Calculated properties

Rh<sub>2</sub>BeAl(001) surface (P4/mmm, #123) by r2SCAN meta-GGA => specific surface energy 2.48 J m-2
LiLa3TiO7 (P21), (10-2) surface by r2SCAN meta-GGA => specific surface energy 0.99 J m-2
RbAu(10-10) surface (P6<sub>3</sub>/mmc, #194) by r2SCAN meta-GGA => specific surface energy 0.23 J m-2
Sr2HfS4 (Pbam), (021) surface by r²SCAN+rVV10 => specific surface energy 0.66 J m-2
Li<sub>3</sub>Ni<sub>2</sub>RuO<sub>6</sub>(101) surface (Fddd, #70) by r²SCAN+U => specific surface energy 1.18 J m-2
MgNiCr<sub>4</sub>S<sub>8</sub>(211) surface (I-4m2, #119) by r2SCAN meta-GGA (remark: may be polar) => specific surface energy 0.87 J m-2
Pd<sub>6</sub>Se(100) surface (Pnma, #62) by r2SCAN meta-GGA => specific surface energy 1.09 J m-2
Cu<sub>3</sub>In<sub>3</sub>Ga<sub>2</sub>P<sub>2</sub>S<sub>6</sub>(110) surface (Cm, #8) by r²SCAN+rVV10 => specific surface energy 0.71 J m-2
Mg2NbN3 (C2/c), (20-1) surface by r2SCAN meta-GGA => specific surface energy 1.00 J m-2
Ti3Nb2Fe3Ru2Sb5 (Imm2), (031) surface by DFT (PBEsol) => specific surface energy 1.86 J m-2
TaWOs4Al2 (P4/mmm), (100) surface by r2SCAN meta-GGA => specific surface energy 2.62 J m-2
HfTaOs4Al2 (P4/mmm), (211) surface by r2SCAN meta-GGA => specific surface energy 3.20 J m-2
ZrNb<sub>3</sub>Fe<sub>8</sub>(10-12) surface (P3m1, #156) by DFT (PBEsol) => specific surface energy 3.17 J m-2
cubic spinel ZnAl<sub>2</sub>S<sub>4</sub>(311) surface by r2SCAN meta-GGA => specific surface energy 0.69 J m-2
Cs<sub>3</sub>MnCl<sub>5</sub>(102) surface (I4/mcm, #140) by r²SCAN+U+rVV10 => specific surface energy 0.29 J m-2
Cu<sub>2</sub>NiCl<sub>6</sub>(20-1) surface (C2/m, #12) by r²SCAN+U => specific surface energy 0.13 J m-2
chalcopyrite CuGaSe2 (I-42d), (111) surface by r²SCAN+rVV10 (remark: may be polar) => specific surface energy 0.73 J m-2
Fe4Ru3Pd (P-6m2), (0001) surface by r2SCAN meta-GGA => specific surface energy 2.20 J m-2
VRu<sub>3</sub>Si<sub>2</sub>(10-12) surface (P-3m1, #164) by r2SCAN meta-GGA => specific surface energy 1.95 J m-2
Ba<sub>3</sub>Sn<sub>4</sub>Ge<sub>2</sub>(011) surface (Pnma, #62) by r2SCAN meta-GGA => specific surface energy 0.45 J m-2
Nb<sub>6</sub>BiSb(111) surface (Pm-3, #200) by r2SCAN meta-GGA => specific surface energy 1.98 J m-2
LiCN (Cmcm), (101) surface by r2SCAN meta-GGA => specific surface energy 0.53 J m-2
Cd5InSb2As3 (Cc), (011) surface by r²SCAN+rVV10 => specific surface energy 0.57 J m-2
LiCuMnSe<sub>2</sub>(01-11) surface (P3m1, #156) by r2SCAN meta-GGA (remark: may be polar) => specific surface energy 0.39 J m-2